Simulation summary

| compound | space group | theory | mass density [g/cm3] | ⟨d_NN⟩ [Å] | lattice parameter a [Å] | b [Å] | c-axis lattice parameter [Å] | cell angle beta (conventional cell) [°] |
|---|---|---|---|---|---|---|---|---|
| Nb₂PdTe₄Se₂ | Cm, monoclinic | r2SCAN+rVV10 | 6.931 | 2.618 | 13.55 | 3.493 | 10.88 | 116.6 |